Crystal & Symmetry & Case & Functional & Remark & Result \\
\hline
isolated Sb adatom at the B-type step (triangular microfacet) on Ir(111) & - & - & r2SCAN+rVV10 & this method missed its lab check on barriers; the program warned about an electronic state & hopping barrier on the upper terrace 0.340 eV; hopping barrier along the step's foot 0.690 eV; barrier for descending the step by a hop, from its upper edge 0.617 eV; Ehrlich-Schwoebel barrier by a hop (descent saddle less terrace saddle) 0.108 eV \\
antipolar orthorhombic (Pbca) Hf0.5Zr0.5O2 with Ba on 6.25% of the cation sites and compensating vacancies on 3.12% of the O sites & - & clamped to the polar phase's (111) plane at 0% biaxial strain, in its own lowest orientation, one quasi-random Hf15Zr15Ba2O62 cell & r²SCAN & not checked against measurements & energy relative to the polar Pca21 film -22.3 meV per formula unit \\
noncrystalline SiO2 surface with 4.1 OH per 100 Å² & - & etch step (*O)Si(OH)3 + H2O(g) + NH3(g) → *OH + NH3(g) + Si(OH)4(g) (H2O breaking the last Si-O back bond, with NH3 as the proton's relay; once the site has reacted with 2 H2O), Si site with initial Si-O bond lengths of 1.60, 1.61, 1.63 and 1.64 Å, cleavage of the 1.63 Å bond, 1.45 nm² surface cell & HSE06-D3(BJ)//r2SCAN+rVV10 & not checked against measurements; one patch of a glass that a learned potential made; one site of one small amorphous model; the reference surface relaxed to a lower form; the surface is metastable, as it has a lower form & co-adsorption energy of both molecules before reaction (negative if bound) -1.46 eV; reaction energy (from the separated reactants to the separated products) 0.93 eV; reaction energy (from the separated reactants to the separated products, at the best site found) 0.80 eV; reaction energy (from the separated reactants to the adsorbed products, before desorption) -1.11 eV; desorption energy of both gaseous products 2.04 eV \\
Zn2SnO4 (P4122) with Cl/(Cl+O) = 1.56% (7.7×10²⁰ cm⁻³) & - & periodic array of neutral dopants, site beside 3 Zn and 1 Sn, at the undoped r2SCAN lattice, no spin-orbit coupling & r²SCAN & not checked against measurements & Fermi level above the conduction band edge 0.961 eV \\
Ni2Al3 & P-3m1, no. 164 & bound Cl–vacancy pair, with the vacancy on the Al site,, lowest of the inequivalent Al sites, Cl with 3 Al and 1 Ni neighbours, host Ni atoms displaced from their lattice sites & r²SCAN & rough, from a coarse k-mesh & relaxation volume 5.2 Å³ \\
stepped Ni(100) surface with a single Bi adatom at a close-packed step & - & - & transition-state theory on RPBE & the same calculation in r2SCAN+rVV10 missed its lab check on barriers & rate per path of hopping on the terrace (25 °C) 150 s⁻¹; rate per path of hopping on the terrace (100 °C) 16000 s⁻¹; rate per path of hopping on the terrace (250 °C) 3.1e+06 s⁻¹; rate per path of hopping on the terrace (400 °C) 5.9e+07 s⁻¹ \\
solid Fe(C11H11ClSi) (C11H11ClSi has SMILES C[Si](Cl)(c1ccc[cH-]1)c1ccc[cH-]1) & - & molecular crystal, sp. gr. Cc, 2 formula units per primitive cell (half the conventional C-centred cell) & rev-vdW-DF2 & this method missed its lab check on differences between like compounds & change in zero-point energy on sublimation -2.3 kJ/mol \\
formation of SiF(OH)3 and SiH(GeH3)(SiH3)2 from HF and Si(OH)3(Si(GeH3)(SiH3)2) in an aqueous medium & - & 1 molar in pure water, molecules treated as undissociated, explicit solvent omitted & ωB97M-V/SMD//B3LYP-D4 & checked against only a few measurements; the continuum hydrates HF too weakly & Gibbs energy of reaction at 25 °C -149.5 kJ/mol; electronic energy of reaction -132.8 kJ/mol \\
O_i near the amorphous SiO2/amorphous InGaZnO4 interface, model 2 & - & 4.0 Å into the amorphous InGaZnO4 from interface 2, bonded to 2 In + 1 Zn at charge +2, bonded to 2 In + 1 Zn at charge -2, Fermi level at the VBM of amorphous InGaZnO4, against O2 molecules & HSE06 & one site in one model; the defect moves or rebonds away from this site; not converged with the cell's size; its depth differs with its charge; not checked against measurements & formation energy (charge -1) 2.77 eV \\
bare (100)-oriented Cu & - & band of the Mo-O stretch of O bonded to Cu and Mo (one mode per cell) at the reacting site after the step MoO2Cl2 → MoO2Cl* + Cl*, simulation cell of 1.0 nm² & r2SCAN+rVV10 & such values missed their lab check in r2SCAN+rVV10; the product may have lower forms & harmonic wavenumber 853 cm-1 \\
F-covered amorphous HfO2 (6.7 F atoms/nm²) & - & ligand transfer F* + GaCl3 → Cl* + GaFCl2, which hands Cl to a top Hf atom (originally bonded to 5 F and 1 O), cell area 1.19 nm² & r2SCAN+rVV10 & not checked against measurements; one patch of a glass that a learned potential made; the surface is metastable, as it has a lower form & adsorption energy before reaction (negative if bound) -1.64 eV; reaction energy (from the separated reactants to the separated products) 0.60 eV; reaction energy (from the separated reactants to the adsorbed products, before desorption) -1.19 eV; desorption energy of the gaseous product 1.78 eV \\
OH-bearing amorphous InGaZnO4 in reconstructed form, with OH exchanged for Br at 6.9 per nm² & - & recoil ejection of InBr from the surface, InBr given 8.896 eV along the outward surface normal as one unit, bound by 3 In-O and 2 In-Br bonds, In 1.83 Å beneath the top atom, 1.16 nm² cell, T = 0 K, one MD run, leaving fragment counted as the kicked atoms and any ligands that stayed on them, without those that detached & r2SCAN molecular dynamics & a learned potential made the glass & magnetic moment within the departing fragment's atomic spheres (at 197.04 fs) 0.18 μB; magnetic moment within the departing fragment's atomic spheres (at 248.04 fs) 0.34 μB; magnetic moment within the departing fragment's atomic spheres (at 305.03 fs) 0.45 μB; magnetic moment within the departing fragment's atomic spheres (at 374.03 fs) 0.47 μB; magnetic moment within the departing fragment's atomic spheres (at 437.03 fs) 0.45 μB \\
reaction Ta((CH3)3CN)* → Ta* + (CH3)3CN* on Al-terminated Al3Ta(110) precovered with 17.2 Al per nm² & - & A = 1.4 nm² & optB88-vdW//rev-vdW-DF2 & the same calculation in rev-vdW-DF2 missed its lab check on clean surfaces' barriers; the surface itself rearranges; an adsorbed state may be short-lived; the barrier may be far too high, as the path may not begin at the reactant's lowest pose; a lower path, on which other bonds change too, may exist; only an estimate, as no saddle converged & reverse activation barrier from the separately adsorbed products 2.21 eV \\
Ni2Si (dinickel silicide) & Pnma, no. 62 & Pd_i diffusion, short axis b, intermediate axis a, long axis c & r²SCAN & - & Bader charge of Pd (at the transition state) -1.02 e; magnetic moment of Pd (at the transition state) 0 μB; relaxation volume (at the transition state) 26.4 Å³; shortest Pd-Si distance (at the transition state) 2.17 Å; shortest Pd-Ni distance (at the transition state) 2.24 Å \\
slab model of the orthorhombic Pca21 Hf0.5Zr0.5O2 (101) surface (free-standing, 8 cation layers) & - & polarized along c, alternating planes of hafnium and zirconium, 3 oxygen per 37 Å² of each face exchanged for 2 fluorine apiece & one-shot HSE06 on r2SCAN+rVV10 orbitals and geometries & not checked against measurements; the bare film is only metastable; it may have no barrier to the lower form; only metastable & change in ionisation energy from the bare film (from the bulk band edge, mean of both faces) 2.91 eV \\
N-adsorbed Nb(110) (θ = 19.6 N/nm², initially adsorbate-free surface) & - & removal of one surface atom as Nb(g), cell area 0.92 nm² & RPBE//r2SCAN+rVV10 & not checked against measurements; an upper bound & removal energy (at the easiest site found, with any ligands taken from the surface) 7.11 eV \\
monolayer PbSnSSe in the SnS structure (Sn, S above, Pb, Se below) & - & nonpolar reference, at the polar phase's lattice & PBEsol & not checked against measurements & energy relative to the polar form 37.07 meV per 4-atom cell \\
ferroelectric Pca2_1 Hf0.5Zr0.5O2(001) film sandwiched between Ta-terminated TaN(111) electrodes under short-circuit conditions & - & 8 cation planes thick, ordered alloy, rock-salt TaN strained to fit the film, abrupt single-domain model, polarization counted from cubic fluorite, with 1/2 O removed and 1/2 N added for each outermost cation at its top interface, polarized away from the top interface & r2SCAN+rVV10 & not checked against measurements; an electrode reconstructed; an electrode reconstructed in the reference capacitor & shift of the top interface's electron barrier from the stoichiometric interface's 0.34 eV \\
Ga2O3 (amorphous) & - & O atom (bonded to 3 Ga; 2.84 Å from the defect) at an O vacancy holding one H (charge +1; as H on metal; the missing O was bonded to 3 Ga; nearest metals Ga at 1.8 Å, Ga at 2.2 Å, Ga at 2.3 Å, Ga at 3.1 Å and Ga at 3.6 Å) & r²SCAN & such values missed their lab check; a learned potential made the glass & quadrupole coupling C_Q of ¹⁷O 6.42 MHz; field-gradient asymmetry η 0.31 \\
C diffusion along the coincidence interface of Mo(110) with Si-terminated 3C-SiC(111) & - & matched at 6:5 surface cells, rotated by 19.5°, SiC strained by 2.3% and 0.2% & r²SCAN & this method missed its lab check; an idealized interface & segregation energy from its most stable site in bulk Mo (negative if bound) -1.55 eV \\
the reaction SiH2OCH3* → SiHOCH3* + H* on Si-terminated HfSi(210) (axes b < c < a) & - & - & r2SCAN+rVV10//rev-vdW-DF2 & the same calculation in rev-vdW-DF2 missed its lab check & activation barrier from the adsorbed reactant 0.34 eV \\
amorphous Al2O3 bearing F, in a rearranged configuration & - & recoil ejection of O from the surface, outward normal impulse on the oxygen atom, bound to the surface via 3 aluminum neighbors and recessed 1.41 Å from the highest atom, recoil energy 12.66 eV, one trajectory in a 1.11 nm² cell at 0 K & r2SCAN molecular dynamics & a learned potential made the glass & greatest force pulling the O back 7.54 eV/Å; rise of the O at the greatest force 1.25 Å; angle of its flight from the normal (as the O comes clear) 22 degrees; kinetic energy of its lateral motion (as the O comes clear) 0.14 eV; kinetic energy of the slab (as the O comes clear) 0.56 eV; largest displacement in the slab (as the O comes clear) 0.53 Å \\
hydroxylated w-ZnO(0001) with a bridging OH density of 5.6 nm⁻² & - & band of the O-H stretch of weakly hydrogen-bonded OH bonded to three Zn (one mode per cell) at the reacting site after the step O-H* + SiMe3(NMe2) → O-SiMe3* + HNMe2, simulation cell of 1.1 nm² & PBEsol & not checked against measurements; the slab has an unscreened polarization field; the product may have lower forms & infrared intensity (per cell, field normal to the surface) 21 km/mol \\
CHCHCCHC* → CHCCHC* + CH* on Rh(100) & - & - & rev-vdW-DF2 & - & C-C distance in the transition state (breaking bond) 1.71 Å; magnitude of the transition state's imaginary frequency (rigid slab) 383 cm-1; net Bader charge on the adsorbate in the transition state -0.93 e; zero-point correction to the forward barrier -0.12 eV \\
hydroxylated m-ZrO2(001) at a bridging OH coverage of 7.5 nm⁻² & - & surface Zr atom (bonded to 6 O, and to Cl of the adsorbate; 1.1 Å below the adsorbate-free surface's top heavy atom) beside the adsorbed product of the step O-H* + AlMe2Cl → O-AlMeCl* + CH4, adsorbate coverage of 0.93 per nm² & HSE06 ΔSCF on r2SCAN+rVV10 geometries & its lab check passed, but had no case like this; the product may have lower forms; less sure for a transition metal in a compound & core-level Zr 3d5/2 binding-energy shift (relative to the substrate's own line) -0.01 eV \\
Zn2SnO4 (P4122):Ge_Zn 12.5%, 3.1×10²¹ cm⁻³ & - & neutral dopant in a periodic supercell, site coordinated by 4 O, undoped r2SCAN lattice parameters, site symmetry 2, without SOC & TASK on r2SCAN geometries & not checked against measurements; another form is close in energy, and other methods may prefer it & band velocity relative to the undoped band's (corrected for the array's band folding, conduction band, at the level that one electron per dopant would reach) 0.81; spectral weight kept by the unfolded band (conduction band, at the level that one electron per dopant would reach) 70 %; share of the band on Ge (conduction band, at the level that one electron per dopant would reach) 5.3 %; share of the band on the replaced atom before doping (conduction band, at the level that one electron per dopant would reach) 3.1 % \\
a Si dangling bond (backed by two Si and one O) near the interface of HfSiO4 on Si(001) & - & 0.7 Å into the Si from interface 1, the upper (001) face of Si against HfSiO4, total charge 0, reaction: Si-H + HCl → Si-Cl + H2 & r2SCAN + harmonic transition-state theory & one path at one site in one model; only H's modes are counted; no tunnelling; not checked against measurements & kinetic isotope effect on the forward rate, hydrogen over deuterium (at 125 °C) 1.5; kinetic isotope effect on the forward rate, hydrogen over deuterium (at 400 °C) 1.4 \\
tetragonal strontium titanate & I4/mcm, no. 140 & Mn_Ti defect, charge -2, spin 5/2, about Ci symmetry, nucleus: Mn with 6 O at 2.08 to 2.09 Å, part of the defect and with the most spin & HSE06 & transition-metal guests' couplings missed their lab check; some of the distortion may be the host's own; the orbital term is left out, and may be large & isotropic ⁵⁵Mn hyperfine coupling a -157 MHz; axial ⁵⁵Mn hyperfine coupling b (A∥ = a + 2b) 0.29 MHz \\
amorphous oxide with a metal composition of In:Ga:Zn = 3:2:1 & - & O atom (neighbours Ga at 1.86 Å (which has 5 O), In at 2.10 Å (6 O), In at 2.12 Å (6 O)), quenched structure 7, no defects, broadening of 1 eV, energy axis shifted so the ZnO peak matches experiment & LAK with a full core hole on r2SCAN geometries & not checked against measurements; a learned potential made the glass & peak cross-section of the O K-edge absorption (1st of 2 peaks) 0.93 Mb; peak cross-section of the O K-edge absorption (2nd of 2 peaks) 0.68 Mb \\
reaction Si2Cl6* → 2 SiCl3* on Co/Si-terminated CoSi(100) precovered with 3.4 CO per nm² & - & A = 1.17 nm² & harmonic transition-state theory on r2SCAN+rVV10//rev-vdW-DF2 & the same calculation in rev-vdW-DF2 missed its lab check on clean surfaces' barriers; only an estimate, as no saddle converged; the slab's lower magnetic state isn't used; may be too fast, as any rise to the separated fragments isn't counted & log10 of the forward rate constant in s⁻¹ (200 °C) 3.0; log10 of the forward rate constant in s⁻¹ (300 °C) 4.7; log10 of the forward rate constant in s⁻¹ (400 °C) 5.9 \\
amorphous oxide with a metal composition of In:Ga:Zn = 2:1:1 & - & O atom (bonded to 4 In; 4.00 Å from the defect) at an O vacancy holding one H (charge +1; as H on metal; the missing O was bonded to 1 In, 2 Ga and 1 Zn; nearest metals Ga at 1.8 Å, Zn at 1.8 Å, In at 2.2 Å, Ga at 2.9 Å and In at 3.7 Å) & HSE06 on r2SCAN geometries & such values missed their lab check; a learned potential made the glass & quadrupole coupling C_Q of ¹⁷O -2.26 MHz \\
Ge(110) with a full layer of F, one on each top Ge atom & - & etch step (*Ge)GeF3 + Br(g) → *Ge• + GeBrF3(g) (Br• breaking the last Ge-Ge back bond; once the site has reacted with 2 F2), cell area 1.36 nm² & RPBE//r2SCAN+rVV10 & r2SCAN+rVV10 missed its lab check on barriers; semilocal DFT tends to lower or remove radicals' barriers; without the halogen atom's spin-orbit coupling & transition-state energy (relative to the separated reactants) 0.44 eV \\